According to r2SCAN, MgSn₂CdS₄ [Cmmm] (at 6 GPa) has a maximum first-shell bond length around tin of 2.724 Å and a ΔV/V of -7.497 %. According to MACE-MPA-0 (machine-learned potential), CdCu₃SnSiO₈ [R3m] has a bulk modulus B of 119 GPa. At the WC level, NaPt3C [P6/mmm] (on the lattice of NaPt3B) shows a density of electronic states g(E) within roughly 0.2 eV on either side of the Fermi level of 0.207 states/eV per atom. At the SCAN level, ordered In₀.₂Ga₀.₈P [R3m] (at 0.5 GPa) shows an atomic volume of 21.1 Å³ per atom. According to SevenNet-l3i5 (machine-learned potential), ScGaAl2O6 [R3] has an atomic volume of 9.8 Å³ per atom. According to PBEsol, CuO [R-3m] (on the lattice of NiO) has a density of electronic states g(E) within roughly 0.4 eV on either side of the Fermi level of 0.724 states/eV per atom. According to PBE, HfTiO₂S₂ [Cmmm] has an atomic volume of 15.7 Å³ per atom. At the PET-OMat-S+D3(BJ) (machine-learned potential) level, BaSrZr₂O₆ [P4/mmm] (+3.6% biaxial strain in the (001) plane) shows a total energy per atom referenced to zero strain of 36.95 meV per atom and a mean in-plane normal stress in the tension-positive convention of 10.44 GPa.